{"formula": "trigonal Na2TiF6 (sodium hexafluorotitanate)", "sg": "P-31m", "case": "S_F center, 1 in 18", "xc": "optB88-vdW", "net spin moment of the cell [μB]": 1, "largest spin moment on one atom [μB]": 0.850}
{"formula": "rhombohedral Cs3F6Rh", "sg": "R-3", "case": "Rh_i^{×} center, 30-atom cell", "xc": "PBEsol+SOC", "net spin moment of the cell [μB]": 0.993, "largest spin moment on one atom [μB]": 0.883, "largest orbital moment on one atom, in size [μB]": 0.140}
{"formula": "orthorhombic Al2AsIn4P5", "sg": "Pmm2", "case": "Ti_Al center (site 1 of 2), 1 in 4", "xc": "GGA-PBEsol", "remark": "doubtful", "net spin moment of the cell [μB]": 0.969}
{"formula": "4H-lead iodide", "case": "Bi_Pb center, 25% Bi", "xc": "rev-vdW-DF2", "remark": "doubtful", "net spin moment of the cell [μB]": 0.153, "largest spin moment on one atom [μB]": 0.059}
{"formula": "monoclinic CrNbO6Sr2", "sg": "C2/m", "case": "V_O^{×} center (5-fold site), 30-atom cell", "xc": "r2SCAN meta-GGA", "remark": "not the ground state", "net spin moment of the cell [μB]": 9, "largest spin moment on one atom [μB]": 2.794}
{"formula": "trigonal N5NbTa2V2", "sg": "P3m1", "case": "v_N^{×} center (site 4 of 5), 40-atom cell", "xc": "HSE06 hybrid DFT", "remark": "doubtful", "net spin moment of the cell [μB]": 1.241, "largest spin moment on one atom [μB]": 1.509}
{"formula": "monoclinic B2F8V", "sg": "C2/m", "case": "Li_i^{×} center, 33-atom cell", "xc": "r2SCAN+rVV10", "net spin moment of the cell [μB]": 10, "largest spin moment on one atom [μB]": 2.733}
{"formula": "monoclinic CaH6N3Rb", "sg": "C2/c", "case": "V_N^{×} center (4-fold site), 44-atom cell", "xc": "GGA-PBEsol", "remark": "doubtful", "net spin moment of the cell [μB]": 0.111, "largest spin moment on one atom [μB]": 0.002}
{"formula": "Cd3Hg2ZnS6", "sg": "P3m1", "case": "P substituting for S (next to 4 Cd), 1 in 18", "xc": "r2SCAN+rVV10", "remark": "doubtful", "net spin moment of the cell [μB]": 0.499, "largest spin moment on one atom [μB]": 0.112}
{"formula": "Bi4Si3O12", "sg": "I-43d", "case": "Re substituting for Si, 1 in 6", "xc": "GGA-PBEsol", "net spin moment of the cell [μB]": 0.999, "largest spin moment on one atom [μB]": 0.706}
{"formula": "triclinic Ba2V2O7 (barium pyrovanadate)", "sg": "P-1", "case": "Mo_V center (5-fold site), 1 in 8", "xc": "BLYP", "net spin moment of the cell [μB]": 1, "largest spin moment on one atom [μB]": 0.644}
{"formula": "beta-NaFeO2-type magnesium silicon nitride", "case": "Mn_Mg center, 1 in 8", "xc": "LDA+U", "net spin moment of the cell [μB]": 5, "largest spin moment on one atom [μB]": 4.437}
{"formula": "InNbO4", "sg": "P2/c", "case": "Ir substituting for Nb, 1 in 4", "xc": "optB88-vdW", "net spin moment of the cell [μB]": 2, "largest spin moment on one atom [μB]": 1.052}
{"formula": "Ba3Ru2NiO9", "sg": "P-3m1", "case": "neutral Ba vacancy (site 1 of 2), 30-atom cell", "xc": "optB88-vdW", "remark": "not the ground state; doubtful: the moment doesn't fit the electron count, so bands are partly filled on this k-mesh", "net spin moment of the cell [μB]": 2.445, "largest spin moment on one atom [μB]": 0.912}
{"formula": "AlB2N3", "case": "O substituting for N in a sheet, 16.7% O", "xc": "r2SCAN meta-GGA", "net spin moment of the cell [μB]": 1, "largest spin moment on one atom [μB]": 0.119}
{"formula": "tetragonal AlMg2NaS4", "sg": "I-42m", "case": "Mg_Al^{×} center, 64-atom cell", "xc": "r2SCAN meta-GGA", "net spin moment of the cell [μB]": 1, "largest spin moment on one atom [μB]": 0.137}